Simulation summary

| compound | case | functional | remark | result |
|---|---|---|---|---|
| In-vacancy defect near the interface of pseudomorphically strained In₀.₅Ga₀.₅As on InP(001) | 2.2 Å into the In0.5Ga0.5As from interface 1, at a site bonded to 4 As | HSE06 | one site in one model; one charge is only metastable; the defect moves or rebonds away from this site; this method missed its lab check | (+3/+1) charge transition level above the VBM of In₀.₅Ga₀.₅As -0.13 eV; EC − Et (+3/+1, In₀.₅Ga₀.₅As) 0.64 eV; (+3/+1) charge transition level above the VBM of InP 0.33 eV; EC − Et (+3/+1, InP) 0.99 eV; (+2/+1) charge transition level above the VBM of In₀.₅Ga₀.₅As -0.40 eV; EC − Et (+2/+1, In₀.₅Ga₀.₅As) 0.92 eV |
| Ga vacancy near the Al₂O₃/As-terminated In₀.₅Ga₀.₅As(001) interface | 5.4 Å into the In0.5Ga0.5As from interface 1, the upper As-terminated (001) face of In0.5Ga0.5As against Al2O3 | HSE06 | one site in one model; one charge is only metastable; the defect moves or rebonds away from this site; this method missed its lab check | (+3/+1) charge transition level above the VBM of In₀.₅Ga₀.₅As -0.10 eV; (+2/+1) charge transition level above the VBM of In₀.₅Ga₀.₅As -0.31 eV; (+1/0) charge transition level above the VBM of In₀.₅Ga₀.₅As 0.84 eV; (+1/-3) charge transition level above the VBM of In₀.₅Ga₀.₅As 0.58 eV |
| As-vacancy defect near the interface of pseudomorphically strained In₀.₅Al₀.₅As on In₀.₅Ga₀.₅As(001) | 6.6 Å into the In0.5Ga0.5As from interface 1, at a site bonded to 2 Ga + 2 In | HSE06 | one site in one model; one charge is only metastable; the defect moves or rebonds away from this site; not converged with the cell's size; this method missed its lab check | (-1/-3) charge transition level above the VBM of In₀.₅Ga₀.₅As 1.08 eV; EC − Et (-1/-3, In₀.₅Ga₀.₅As) -0.56 eV; (-1/-3) charge transition level above the VBM of In₀.₅Al₀.₅As 1.3 eV; EC − Et (-1/-3, In₀.₅Al₀.₅As) 0.03 eV; (-2/-3) charge transition level above the VBM of In₀.₅Ga₀.₅As 0.99 eV; EC − Et (-2/-3, In₀.₅Ga₀.₅As) -0.47 eV |